Computed values

InGaPSb (Pm), +0.75% biaxial strain in the (001) plane by DFT (PBE) → density of states within about 0.2 eV of the Fermi level 0.077 states/eV per atom, energy relative to the unstrained cell 0.911 meV/atom, mean in-plane stress, positive in tension 0.725 GPa
orthorhombic AlCuTi2 (Pmmm, no. 47), +1.5% shear deformation between [001] and [100] by DFT (PBEsol) → density of states within about 0.2 eV of the Fermi level 0.962 states/eV per atom, energy relative to the unstrained cell 0.462 meV/atom, shear stress 0.657 GPa
orthorhombic Bi2Ca4PN (Amm2, no. 38) by DFT (PBEsol) → density of states within about 0.2 eV of the Fermi level 0.222 states/eV per atom
monoclinic HfTaSe4 (P2/m, no. 10), +1.5% shear deformation between [010] and [001] by PBE+D3(BJ) → density of states within about 0.2 eV of the Fermi level 0.353 states/eV per atom, energy relative to the unstrained cell 0.830 meV/atom, shear stress 0.808 GPa
MgFeO3 (R-3), +3% biaxial strain in the (0001) plane by DFT (PBE) → density of states within about 0.2 eV of the Fermi level 0.602 states/eV per atom, spin polarisation near the Fermi level -100 %, largest spin moment on one atom 1.724 μB, energy relative to the unstrained cell 18.02 meV/atom, mean in-plane stress, positive in tension 9.853 GPa
orthorhombic Al6Ir2Pt (Pmmm, no. 47), (001) biaxial strain, ε = +1% by PW91 → density of states within about 0.2 eV of the Fermi level 0.407 states/eV per atom
cubic Na (Im-3m, no. 229) by DFT-LDA → density of states within about 0.2 eV of the Fermi level 0.413 states/eV per atom, mean Fermi velocity 11.53 10⁵ m/s, shear modulus (Hill average) 4.22 GPa, Young's modulus (Hill average) 11.10 GPa, elastic constant C11 12.31 GPa, elastic constant C12 8.85 GPa; vs observed: shear modulus = 2.53 GPa, Young's modulus = 6.8 GPa (bcc), C11 = 7.32 GPa (single crystal, 298 K), C12 = 6.24 GPa (300 K)
cubic AsTe (Fm-3m, no. 225), (111) biaxial strain, ε = +0.5% by DFT-LDA (remark: doubtful) → density of states within about 0.2 eV of the Fermi level 0.530 states/eV per atom, mean Fermi velocity 14.84 10⁵ m/s